Relaxed structures from a DFT study of S at the coincidence interface of Ru(0001) with O-terminated α-quartz SiO2(0001)

They can include metastable forms and reference structures, such as a clean host or a free molecule. Learned potentials proposed many of the starting structures, and made any amorphous part.

A periodic cell (O48Ru91SSi20), relaxed in r2SCAN with the first 25 atoms held:
160
Lattice="9.4652 2.342 0 -6.7608 7.0261 0 0.3336 -0.0335 25.4261" pbc="T T T"
Si 2.09 1.326 21.896
Si 6.592 3.058 21.914
Si 3.557 6.033 21.892
Si -1.089 5.077 21.99
O 6.552 4.449 22.728
O 3.452 4.636 22.679
O 1.813 2.608 22.83
O -4.709 7.048 22.891
O 6.249 1.89 23.028
O -1.665 6.231 23.013
O 3.222 7.204 22.991
O -0.812 3.856 23.058
Ru -3.401 7.061 24.588
Ru -0.599 7.055 24.646
Ru 7.449 2.318 24.739
Ru -0.624 2.4 24.715
Ru 2.076 2.408 24.726
Ru 4.856 2.367 24.683
Ru -1.95 4.682 24.677
Ru 0.694 4.678 24.705
Ru 3.458 4.68 24.659
Ru 6.185 4.686 24.655
Ru 2.101 7.044 24.679
Ru -5.979 7.071 24.673
Ru 4.692 7.06 24.674
Ru 1.765 0.826 1.287
Ru -2.319 3.173 1.302
Ru 0.402 3.171 1.323
Ru 3.116 3.176 1.304
Ru 5.807 3.197 1.316
Ru 8.523 3.172 1.294
Ru -3.662 5.532 1.262
Ru -0.96 5.536 1.285
Ru 1.753 5.515 1.277
Ru 4.462 5.52 1.276
Ru -2.301 7.852 1.273
Ru 0.399 7.858 1.325
Ru 3.088 7.864 1.308
Ru -0.954 2.39 3.441
Ru 1.764 2.39 3.426
Ru 4.454 2.389 3.423
Ru 7.171 2.401 3.44
Ru -2.315 4.739 3.411
Ru 0.41 4.74 3.422
Ru 3.107 4.736 3.442
Ru 5.798 4.743 3.437
Ru -6.356 7.083 3.431
Ru -3.651 7.074 3.424
Ru -0.953 7.076 3.429
Ru 1.754 7.068 3.427
Ru 4.461 7.075 3.433
Ru 1.762 0.817 5.572
Ru -2.3 3.169 5.567
Ru 0.407 3.166 5.568
Ru 3.109 3.165 5.569
Ru 5.812 3.165 5.58
Ru 8.524 3.164 5.561
Ru -3.656 5.511 5.57
Ru -0.95 5.506 5.565
Ru 1.754 5.505 5.579
Ru 4.46 5.513 5.561
Ru -2.302 7.843 5.56
Ru 0.402 7.848 5.559
Ru 3.112 7.848 5.586
Ru -0.945 2.377 7.702
Ru 1.756 2.363 7.697
Ru 4.466 2.363 7.678
Ru 7.166 2.376 7.692
Ru -2.299 4.726 7.688
Ru 0.388 4.715 7.707
Ru 3.117 4.726 7.703
Ru 5.811 4.717 7.693
Ru -3.643 7.049 7.724
Ru -6.336 7.059 7.715
Ru -0.952 7.056 7.705
Ru 1.756 7.071 7.682
Ru 4.474 7.055 7.727
Ru 0.396 3.116 9.816
Ru 5.827 3.117 9.816
Ru 8.522 3.15 9.812
Ru -2.298 3.152 9.808
Ru 3.103 3.151 9.796
Ru 1.748 5.489 9.797
Ru -2.295 7.806 9.847
Ru 0.382 7.824 9.821
Ru 3.125 7.795 9.835
Ru 1.802 0.775 9.873
Ru -3.654 5.496 9.903
Ru -0.975 5.52 9.865
Ru 4.458 5.476 9.855
Ru 4.392 2.386 11.806
Ru 0.407 4.654 11.802
Ru -6.411 7.002 11.824
Ru 1.675 7.039 11.823
Ru -0.958 2.361 11.874
Ru 1.791 2.363 11.857
Ru 7.244 2.383 11.876
Ru -2.297 4.627 11.917
Ru 2.912 4.635 11.903
Ru 5.925 4.595 11.854
Ru 4.444 7.154 12.013
Ru -3.63 6.97 12.135
Ru -0.882 7.036 12.09
S 4.453 5.29 13.348
O 3.499 2.614 13.629
O 1.438 4.467 13.607
O 0.537 6.904 13.629
O 2.127 9.146 13.587
O -2.161 7.369 13.694
O -0.948 2.321 13.822
O -2.484 4.354 13.838
O -4.521 5.941 13.787
Si -0.418 1.03 14.623
Si 4.369 1.696 14.634
Si 1.035 5.694 14.62
Si -3.573 5.039 14.811
O 1.082 1.33 15.142
O 5.737 2.446 15.1
O 2.32 6.283 15.398
O -0.064 5.193 15.677
O 4.928 6.409 15.719
O 8.208 2.935 15.927
O -2.661 5.732 15.949
O 3.544 1.418 15.983
Si 6.721 2.556 16.395
Si 2.002 1.376 16.463
Si 3.522 6.099 16.461
Si -1.354 5.063 16.635
O -1.584 3.511 17.036
O 3.404 4.606 17.074
O -0.049 8.135 17.106
O -4.967 7.077 17.328
O 1.678 2.67 17.376
O 6.354 3.713 17.472
O 3.367 7.097 17.707
O -1.169 5.915 17.986
Si 2.445 3.86 18.154
Si 7.185 4.925 18.172
Si -5.551 6.078 18.435
Si -0.694 7.396 18.386
O 1.33 4.839 18.806
O 4.815 1.211 18.926
O 6.096 5.786 18.987
O 2.614 9.041 19.144
O -1.148 2.058 19.208
O 3.325 3.305 19.377
O -4.364 5.784 19.5
O 0.417 7.218 19.541
Si 1.171 5.882 20.039
Si -0.433 0.913 20.102
Si 4.303 2.233 20.056
Si -3.57 4.535 20.156
O 2.636 6.229 20.587
O 0.97 1.395 20.73
O 5.549 3.026 20.692
O -2.131 4.919 20.779
O 3.544 1.388 21.198
O 8.067 2.791 21.308
O 0.346 5.323 21.311
O 5.056 6.291 21.381

A periodic cell (O48Ru90SSi20), relaxed in r2SCAN with the first 25 atoms held:
159
Lattice="9.4652 2.342 0 -6.7608 7.0261 0 0.3336 -0.0335 25.4261" pbc="T T T"
Si 2.09 1.326 21.896
Si 6.592 3.058 21.914
Si 3.557 6.033 21.892
Si -1.089 5.077 21.99
O 6.552 4.449 22.728
O 3.452 4.636 22.679
O 1.813 2.608 22.83
O -4.709 7.048 22.891
O 6.249 1.89 23.028
O -1.665 6.231 23.013
O 3.222 7.204 22.991
O -0.812 3.856 23.058
Ru -3.401 7.061 24.588
Ru -0.599 7.055 24.646
Ru 7.449 2.318 24.739
Ru -0.624 2.4 24.715
Ru 2.076 2.408 24.726
Ru 4.856 2.367 24.683
Ru -1.95 4.682 24.677
Ru 0.694 4.678 24.705
Ru 3.458 4.68 24.659
Ru 6.185 4.686 24.655
Ru 2.101 7.044 24.679
Ru -5.979 7.071 24.673
Ru 4.692 7.06 24.674
Ru 1.763 0.833 1.288
Ru -2.317 3.178 1.298
Ru 0.403 3.175 1.32
Ru 3.116 3.179 1.304
Ru 5.809 3.202 1.317
Ru 8.523 3.177 1.293
Ru -3.66 5.539 1.263
Ru -0.96 5.54 1.286
Ru 1.753 5.519 1.278
Ru 4.462 5.525 1.281
Ru -2.3 7.859 1.279
Ru 0.4 7.862 1.328
Ru 3.088 7.87 1.31
Ru 1.763 2.399 3.43
Ru 4.455 2.403 3.432
Ru 7.17 2.413 3.441
Ru 3.108 4.746 3.433
Ru -2.311 4.75 3.417
Ru 0.406 4.751 3.424
Ru 5.803 4.754 3.428
Ru -6.355 7.098 3.43
Ru -3.649 7.09 3.429
Ru -0.952 7.088 3.432
Ru 1.752 7.08 3.432
Ru 4.464 7.087 3.422
Ru -0.952 2.402 3.46
Ru 1.765 0.844 5.588
Ru -2.3 3.187 5.567
Ru 0.408 3.189 5.572
Ru 3.114 3.186 5.569
Ru 5.811 3.184 5.592
Ru 8.521 3.184 5.569
Ru -3.653 5.532 5.565
Ru -0.946 5.529 5.582
Ru 1.758 5.526 5.57
Ru 4.46 5.532 5.567
Ru -2.298 7.871 5.575
Ru 0.401 7.864 5.568
Ru 3.112 7.868 5.574
Ru 0.425 0.072 7.691
Ru -0.937 2.406 7.714
Ru 1.759 2.399 7.71
Ru 4.472 2.399 7.734
Ru 7.164 2.408 7.7
Ru -2.284 4.747 7.702
Ru 0.396 4.747 7.708
Ru 3.119 4.748 7.701
Ru 5.81 4.74 7.692
Ru -3.636 7.095 7.722
Ru -0.958 7.089 7.721
Ru 1.753 7.093 7.702
Ru 4.473 7.084 7.702
Ru -2.288 3.144 9.794
Ru 0.387 3.149 9.826
Ru 3.124 3.203 9.838
Ru 8.517 3.206 9.793
Ru -3.632 5.531 9.838
Ru 1.783 5.522 9.805
Ru 4.454 5.523 9.83
Ru 0.387 7.858 9.827
Ru 3.116 7.858 9.783
Ru 1.8 0.822 9.875
Ru 5.817 3.171 9.867
Ru -0.953 5.538 9.88
Ru -2.295 7.857 9.908
Ru -6.37 7.057 11.81
Ru 1.731 7.128 11.816
Ru 4.448 7.154 11.822
Ru 1.794 2.362 11.928
Ru 4.411 2.49 11.922
Ru 7.273 2.471 11.865
Ru -2.257 4.544 11.884
Ru 0.46 4.786 11.889
Ru 3.089 4.774 11.899
Ru 5.754 4.778 11.896
Ru -3.659 6.946 12.022
Ru -0.79 7.086 12.009
S -0.452 2.827 12.5
O -2.18 7.814 13.406
O 8.743 2.465 13.518
O -3.07 3.483 13.584
O 1.68 4.832 13.61
O 3.397 2.914 13.714
O -4.565 5.65 13.687
O 0.516 7.134 13.67
O -0.578 2.674 14.152
Si 4.324 1.935 14.611
Si -3.764 4.558 14.604
Si 1.068 5.937 14.636
Si -0.362 1.127 14.722
O 5.692 2.647 15.109
O 1.167 1.103 15.188
O -2.612 5.311 15.446
O -0.018 5.214 15.587
O 4.767 6.086 15.637
O 2.211 6.575 15.579
O 3.618 1.345 15.93
O 8.172 3.079 15.956
Si 6.68 2.663 16.399
Si -1.37 4.993 16.431
Si 2.106 1.199 16.492
Si 3.415 6.042 16.509
O -1.502 3.494 17.03
O 3.133 4.528 16.991
O -0.089 8.215 17.04
O -4.783 6.862 17.308
O 1.695 2.435 17.45
O 6.32 3.778 17.513
O -1.394 6.015 17.677
O 3.505 6.953 17.829
Si -2.254 2.625 18.181
Si 2.357 3.729 18.165
Si -0.748 7.372 18.252
Si -5.498 6.011 18.471
O 4.83 1.184 18.931
O 1.231 4.648 18.879
O 6.133 5.872 18.954
O 2.648 9.071 19.052
O -1.148 2.065 19.221
O 3.37 3.297 19.329
O 0.404 7.064 19.338
O -4.382 5.817 19.624
Si 4.318 2.222 20.047
Si 1.159 5.811 20.015
Si -0.428 0.895 20.079
Si -3.562 4.543 20.183
O 2.62 6.196 20.57
O 0.961 1.374 20.733
O 5.546 3.028 20.693
O -2.113 4.916 20.773
O 3.537 1.392 21.183
O 8.051 2.751 21.264
O 0.341 5.377 21.333
O 5.062 6.248 21.377

A slab (O48Ru91SSi20), relaxed in r2SCAN with the first 25 atoms held:
160
Lattice="9.4652 2.342 0 -6.7608 7.0261 0 0 0 37.14" pbc="T T F"
Si 2.09 1.326 15.209
Si 6.592 3.058 15.228
Si 3.557 6.033 15.206
Si -1.089 5.077 15.303
O 6.552 4.449 16.041
O 3.452 4.636 15.992
O 1.813 2.608 16.143
O -4.709 7.048 16.205
O 6.249 1.89 16.342
O -1.665 6.231 16.326
O 3.222 7.204 16.305
O -0.812 3.856 16.372
Ru -3.401 7.061 17.901
Ru -0.624 2.4 18.028
Ru 2.076 2.408 18.04
Ru 4.856 2.367 17.996
Ru -1.95 4.682 17.99
Ru 0.694 4.678 18.018
Ru 3.458 4.68 17.973
Ru 6.185 4.686 17.969
Ru 2.101 7.044 17.993
Ru -5.979 7.071 17.987
Ru -0.599 7.055 17.959
Ru 4.692 7.06 17.988
Ru 7.449 2.318 18.052
O -1.029 1.627 6.494
O 3.565 2.669 6.601
O -4.175 4.887 6.569
O 0.578 6.061 6.556
O -0.005 7.233 7.498
O -1.491 2.719 7.587
O 3.097 3.803 7.646
O -4.783 6.006 7.561
Si -0.613 1.427 8.044
Si 4.043 2.578 8.145
Si -3.845 4.815 8.149
Si 0.899 6.046 8.141
O 0.887 1.576 8.553
O 5.555 2.837 8.574
O -2.419 5.199 8.749
O 2.342 6.386 8.73
O 8.148 2.681 8.995
O 4.932 6.063 9.121
O 3.421 1.505 9.177
O 0.186 5.009 9.152
Si 6.692 2.539 9.673
Si 1.92 1.337 9.763
Si -1.274 4.867 9.829
Si 3.467 5.971 9.804
O -0.187 8.07 10.272
O -1.437 3.365 10.399
O 3.208 4.479 10.376
O -4.974 6.907 10.441
O 1.647 2.444 10.914
O 6.554 3.589 10.899
O -1.413 5.904 11.068
O 3.397 6.967 11.071
Si 2.36 3.741 11.548
Si -2.201 2.536 11.561
Si -0.808 7.317 11.562
Si -5.543 6.022 11.675
O 1.245 4.705 12.209
O -1.98 8.199 12.217
O 6.136 5.782 12.27
O 2.643 9.064 12.37
O -1.115 2.092 12.666
O 3.36 3.318 12.729
O -4.344 5.785 12.748
O 0.357 7.096 12.665
Si 1.145 5.86 13.339
Si -0.417 0.859 13.432
Si 4.317 2.203 13.368
Si -3.562 4.538 13.433
O 2.601 6.24 13.904
O 0.984 1.335 14.049
O 5.572 2.991 13.991
O -2.129 4.922 14.083
O 3.552 1.375 14.519
O 8.068 2.718 14.624
O 5.04 6.296 14.646
O 0.336 5.396 14.656
Ru -0.611 0.802 20.035
Ru 2.095 0.8 20.028
Ru -1.986 3.145 20.04
Ru 3.448 3.148 20.046
Ru -3.329 5.504 20.004
Ru -0.627 5.506 20.026
Ru 2.084 5.486 20.018
Ru 4.795 5.492 20.014
Ru -1.967 7.825 20.02
Ru 3.419 7.838 20.049
Ru 0.734 3.143 20.063
Ru 6.14 3.169 20.056
Ru 0.732 7.832 20.07
Ru -0.624 2.369 22.185
Ru 2.092 2.37 22.174
Ru 4.784 2.37 22.166
Ru 7.5 2.383 22.186
Ru -1.984 4.718 22.154
Ru 0.739 4.717 22.17
Ru 3.439 4.716 22.181
Ru 6.129 4.725 22.181
Ru 2.083 7.047 22.17
Ru -6.028 7.063 22.179
Ru -3.322 7.057 22.166
Ru -0.623 7.056 22.169
Ru 4.79 7.053 22.172
Ru -0.617 0.813 24.32
Ru 2.086 0.809 24.324
Ru -1.97 3.155 24.323
Ru 0.732 3.153 24.322
Ru 3.437 3.154 24.323
Ru 6.139 3.153 24.327
Ru -3.326 5.498 24.319
Ru -0.622 5.493 24.31
Ru 2.084 5.494 24.323
Ru 4.787 5.499 24.31
Ru -1.974 7.836 24.317
Ru 0.732 7.839 24.316
Ru 3.436 7.837 24.326
Ru 4.788 2.371 26.439
Ru -1.97 4.717 26.437
Ru -0.619 7.057 26.442
Ru 2.083 7.06 26.437
Ru -0.622 2.375 26.463
Ru 2.086 2.374 26.461
Ru 7.49 2.374 26.46
Ru 0.733 4.717 26.454
Ru 3.439 4.716 26.457
Ru 6.139 4.719 26.452
Ru -6.028 7.056 26.462
Ru -3.324 7.054 26.457
Ru 4.788 7.055 26.454
Ru -0.62 0.813 28.586
Ru 2.083 0.813 28.586
Ru -1.979 3.156 28.597
Ru 0.734 3.154 28.586
Ru 3.44 3.159 28.598
Ru 6.142 3.159 28.594
Ru -3.328 5.496 28.594
Ru -0.616 5.501 28.585
Ru 2.086 5.493 28.591
Ru 4.79 5.495 28.564
Ru -1.969 7.832 28.586
Ru 0.726 7.84 28.585
Ru 3.439 7.832 28.6
Ru 4.795 2.329 30.627
Ru -0.638 2.379 30.637
Ru 2.096 2.388 30.637
Ru 7.502 2.393 30.637
Ru -1.936 4.747 30.627
Ru 0.743 4.698 30.637
Ru -6.025 7.042 30.637
Ru -3.342 7.058 30.636
Ru -0.621 7.059 30.632
Ru 2.041 7.075 30.627
Ru 3.349 4.665 30.705
Ru 6.229 4.667 30.705
Ru 4.789 7.16 30.705
S 4.788 5.498 32.293

A slab (O48Ru91SSi20), relaxed in r2SCAN with the first 25 atoms held:
160
Lattice="9.4652 2.342 0 -6.7608 7.0261 0 0 0 37.14" pbc="T T F"
Si 2.09 1.326 15.209
Si 6.592 3.058 15.228
Si 3.557 6.033 15.206
Si -1.089 5.077 15.303
O 6.552 4.449 16.041
O 3.452 4.636 15.992
O 1.813 2.608 16.143
O -4.709 7.048 16.205
O 6.249 1.89 16.342
O -1.665 6.231 16.326
O 3.222 7.204 16.305
O -0.812 3.856 16.372
Ru -3.401 7.061 17.901
Ru -0.624 2.4 18.028
Ru 2.076 2.408 18.04
Ru 4.856 2.367 17.996
Ru -1.95 4.682 17.99
Ru 0.694 4.678 18.018
Ru 3.458 4.68 17.973
Ru 6.185 4.686 17.969
Ru 2.101 7.044 17.993
Ru -5.979 7.071 17.987
Ru -0.599 7.055 17.959
Ru 4.692 7.06 17.988
Ru 7.449 2.318 18.052
O -1.026 1.63 6.494
O 3.565 2.669 6.6
O -4.175 4.884 6.569
O 0.579 6.058 6.557
O -0.001 7.233 7.496
O -1.49 2.721 7.587
O 3.1 3.803 7.646
O -4.783 6.005 7.559
Si -0.611 1.429 8.044
Si 4.045 2.576 8.144
Si -3.844 4.815 8.149
Si 0.901 6.046 8.142
O 0.888 1.579 8.556
O 5.557 2.834 8.572
O -2.418 5.2 8.747
O 2.345 6.385 8.729
O 8.149 2.681 8.993
O 4.934 6.063 9.122
O 3.422 1.505 9.177
O 0.187 5.012 9.155
Si 6.694 2.539 9.672
Si 1.921 1.338 9.764
Si -1.274 4.87 9.829
Si 3.469 5.97 9.804
O -0.183 8.071 10.273
O -1.436 3.368 10.4
O 3.211 4.479 10.377
O -4.975 6.907 10.441
O 1.65 2.444 10.916
O 6.555 3.591 10.896
O -1.415 5.908 11.068
O 3.397 6.967 11.071
Si 2.36 3.743 11.549
Si -2.201 2.537 11.561
Si -0.809 7.32 11.562
Si -5.543 6.022 11.675
O 1.245 4.709 12.205
O -1.982 8.206 12.213
O 6.136 5.782 12.27
O 2.643 9.064 12.37
O -1.115 2.092 12.665
O 3.358 3.322 12.734
O -4.344 5.785 12.747
O 0.352 7.097 12.669
Si 1.144 5.861 13.34
Si -0.417 0.86 13.432
Si 4.316 2.205 13.368
Si -3.562 4.538 13.433
O 2.6 6.241 13.905
O 0.984 1.335 14.049
O 5.572 2.991 13.991
O -2.129 4.922 14.083
O 3.551 1.375 14.518
O 8.068 2.717 14.623
O 5.039 6.296 14.645
O 0.337 5.393 14.656
Ru -0.61 0.801 20.036
Ru 2.095 0.8 20.027
Ru -1.985 3.144 20.041
Ru 3.448 3.147 20.046
Ru -3.328 5.505 20.005
Ru -0.628 5.507 20.024
Ru 2.084 5.486 20.018
Ru 4.795 5.492 20.018
Ru -1.966 7.826 20.02
Ru 3.419 7.838 20.049
Ru 0.734 3.143 20.063
Ru 6.14 3.169 20.056
Ru 0.733 7.831 20.069
Ru -0.625 2.37 22.183
Ru 2.092 2.372 22.175
Ru 4.785 2.369 22.17
Ru 7.498 2.381 22.188
Ru -1.984 4.718 22.158
Ru 0.74 4.717 22.17
Ru 3.437 4.715 22.178
Ru 6.129 4.724 22.175
Ru 2.083 7.048 22.173
Ru -6.029 7.063 22.179
Ru -3.32 7.058 22.164
Ru -0.622 7.056 22.17
Ru 4.791 7.054 22.165
Ru -0.618 0.812 24.321
Ru 2.087 0.812 24.322
Ru -1.97 3.155 24.318
Ru 0.734 3.156 24.325
Ru 3.435 3.157 24.321
Ru 6.14 3.154 24.325
Ru -3.326 5.498 24.313
Ru -0.619 5.494 24.312
Ru 2.084 5.492 24.322
Ru 4.785 5.497 24.317
Ru -1.973 7.836 24.319
Ru 0.731 7.838 24.32
Ru 3.437 7.835 24.322
Ru -1.971 4.713 26.445
Ru 6.142 4.717 26.446
Ru -3.321 7.059 26.447
Ru -0.62 7.057 26.447
Ru 2.086 7.056 26.449
Ru 4.785 7.06 26.446
Ru -0.619 2.376 26.454
Ru 2.085 2.372 26.469
Ru 4.787 2.373 26.451
Ru 7.492 2.373 26.458
Ru 0.729 4.716 26.467
Ru 3.438 4.717 26.472
Ru -6.028 7.057 26.451
Ru -0.614 0.814 28.589
Ru 2.086 0.797 28.568
Ru 0.727 3.15 28.596
Ru -1.969 3.155 28.594
Ru 3.443 3.152 28.596
Ru 6.136 3.159 28.59
Ru -3.323 5.496 28.593
Ru -0.634 5.504 28.567
Ru 2.084 5.505 28.595
Ru 4.804 5.505 28.566
Ru -1.973 7.84 28.595
Ru 0.732 7.832 28.589
Ru 3.435 7.835 28.596
Ru -0.667 2.35 30.641
Ru 4.833 2.348 30.641
Ru 7.494 2.375 30.636
Ru -1.977 4.725 30.63
Ru 6.146 4.716 30.631
Ru -6.03 7.053 30.63
Ru -3.325 7.05 30.63
Ru -0.627 7.064 30.63
Ru 2.088 7.11 30.64
Ru 4.795 7.059 30.631
Ru 2.092 2.395 30.684
Ru 0.745 4.695 30.683
Ru 3.416 4.717 30.687
S 2.083 3.936 32.423

A slab (O48Ru90SSi20), relaxed in r2SCAN with the first 25 atoms held:
159
Lattice="9.4652 2.342 0 -6.7608 7.0261 0 0 0 37.14" pbc="T T F"
Si 2.09 1.326 15.209
Si 6.592 3.058 15.228
Si 3.557 6.033 15.206
Si -1.089 5.077 15.303
O 6.552 4.449 16.041
O 3.452 4.636 15.992
O 1.813 2.608 16.143
O -4.709 7.048 16.205
O 6.249 1.89 16.342
O -1.665 6.231 16.326
O 3.222 7.204 16.305
O -0.812 3.856 16.372
Ru -3.401 7.061 17.901
Ru -0.624 2.4 18.028
Ru 2.076 2.408 18.04
Ru 4.856 2.367 17.996
Ru -1.95 4.682 17.99
Ru 0.694 4.678 18.018
Ru 3.458 4.68 17.973
Ru 6.185 4.686 17.969
Ru 2.101 7.044 17.993
Ru -5.979 7.071 17.987
Ru -0.599 7.055 17.959
Ru 4.692 7.06 17.988
Ru 7.449 2.318 18.052
O -1.027 1.636 6.494
O 3.563 2.666 6.601
O -4.171 4.882 6.568
O 0.578 6.058 6.557
O -0.004 7.231 7.496
O -1.493 2.724 7.59
O 3.098 3.802 7.645
O -4.784 6.001 7.556
Si -0.614 1.431 8.044
Si 4.041 2.574 8.145
Si -3.845 4.813 8.149
Si 0.899 6.045 8.142
O 0.884 1.581 8.558
O 5.554 2.829 8.572
O 2.342 6.384 8.73
O -2.422 5.201 8.751
O 8.146 2.68 8.99
O 4.932 6.059 9.119
O 3.418 1.503 9.178
O 0.185 5.01 9.154
Si 6.693 2.537 9.671
Si 1.918 1.337 9.766
Si -1.276 4.87 9.831
Si 3.467 5.968 9.803
O -0.181 8.069 10.274
O -1.437 3.368 10.401
O 3.208 4.476 10.375
O -4.98 6.906 10.441
O 1.649 2.442 10.919
O 6.553 3.59 10.894
O -1.415 5.908 11.07
O 3.399 6.963 11.071
Si 2.359 3.742 11.55
Si -2.201 2.534 11.56
Si -0.808 7.32 11.564
Si -5.543 6.018 11.675
O 1.244 4.709 12.206
O -1.981 8.207 12.212
O 6.137 5.776 12.274
O 2.644 9.056 12.375
O -1.112 2.086 12.66
O 3.358 3.323 12.734
O -4.34 5.783 12.744
O 0.352 7.097 12.671
Si 1.144 5.861 13.341
Si -0.416 0.856 13.432
Si 4.316 2.205 13.368
Si -3.561 4.536 13.433
O 2.6 6.24 13.905
O 5.571 2.992 13.992
O 0.983 1.335 14.05
O -2.128 4.922 14.083
O 3.551 1.375 14.517
O 8.067 2.716 14.623
O 5.039 6.297 14.646
O 0.338 5.392 14.657
Ru -0.609 0.802 20.035
Ru 2.095 0.802 20.025
Ru -1.985 3.145 20.043
Ru 3.448 3.147 20.043
Ru -3.328 5.505 20.005
Ru -0.628 5.507 20.026
Ru 2.084 5.485 20.018
Ru 4.794 5.493 20.02
Ru -1.968 7.827 20.019
Ru 3.419 7.839 20.048
Ru 0.734 3.143 20.059
Ru 6.14 3.169 20.056
Ru 0.733 7.831 20.069
Ru -0.621 2.369 22.183
Ru 2.092 2.371 22.187
Ru 4.784 2.37 22.17
Ru 7.501 2.382 22.185
Ru -1.985 4.721 22.157
Ru 0.74 4.718 22.164
Ru 3.438 4.716 22.172
Ru 6.13 4.725 22.174
Ru 2.085 7.047 22.175
Ru -6.028 7.065 22.177
Ru -3.319 7.059 22.163
Ru -0.624 7.058 22.17
Ru 4.79 7.055 22.164
Ru -0.616 0.813 24.328
Ru 2.088 0.813 24.325
Ru -1.972 3.158 24.315
Ru 0.736 3.156 24.317
Ru 3.434 3.156 24.313
Ru 6.141 3.154 24.32
Ru -3.326 5.501 24.315
Ru -0.623 5.5 24.309
Ru 2.085 5.498 24.328
Ru 4.789 5.505 24.314
Ru -1.972 7.837 24.331
Ru 0.732 7.839 24.317
Ru 3.437 7.839 24.321
Ru -0.617 2.373 26.444
Ru 4.788 2.375 26.445
Ru -1.974 4.719 26.449
Ru 0.73 4.716 26.443
Ru 3.442 4.714 26.449
Ru 6.138 4.717 26.443
Ru -0.624 7.06 26.45
Ru 4.788 7.062 26.449
Ru 2.085 2.371 26.468
Ru 7.496 2.378 26.45
Ru -6.018 7.066 26.46
Ru -3.331 7.064 26.459
Ru 2.09 7.058 26.454
Ru 0.745 3.17 28.55
Ru -0.625 0.806 28.589
Ru 2.085 0.859 28.633
Ru -1.971 3.154 28.572
Ru 3.416 3.173 28.556
Ru 6.146 3.154 28.588
Ru -3.328 5.499 28.595
Ru -0.622 5.498 28.581
Ru 2.086 5.493 28.577
Ru 4.799 5.495 28.583
Ru -1.966 7.843 28.591
Ru 0.731 7.837 28.576
Ru 3.436 7.843 28.595
Ru -0.655 2.393 30.629
Ru 4.798 2.417 30.633
Ru 7.462 2.355 30.637
Ru -1.98 4.712 30.63
Ru 0.702 4.744 30.621
Ru 3.463 4.748 30.627
Ru 6.211 4.709 30.625
Ru -0.599 7.008 30.633
Ru 4.763 6.99 30.63
Ru 2.087 7.069 30.641
Ru -6.121 6.983 30.67
Ru -3.208 6.984 30.67
S 2.12 1.774 30.937
